hydrogen interstitial (H_i) in amorphous Sn-Zn oxide with Sn:Zn = 1:1
functional: HSE
remark: a learned potential made the glass; probably too shallow; leaves out levels buried in the valence band
standard deviation over sites of the occupied Kohn-Sham level of H, charge -1: 0.20 eV